DFT results

We ran ωB97X-D3(BJ) on the gas-phase reaction of the precursor Rh(C2H4)(acac) with the co-reactant PH3, giving RhH(C2H4)(acac)(PH2) by oxidative addition (acac: acetylacetonate) (remark: the bond is only partly broken in the product) and found that its internuclear distance R(P-H) of the ruptured bond in the reaction product is 1.68 Å, its Mayer bond index for the cleaved P-H bond in the product is 0.50, its r(Rh–P) for the bond formed in the product is 2.31 Å, its Mayer bond order (MBO) of the newly formed Rh–P bond in the product is 0.75, its r(Rh–H) for the bond formed in the product is 1.60 Å and its Mayer bond order (MBO) of the newly formed Rh–H bond in the product is 0.50.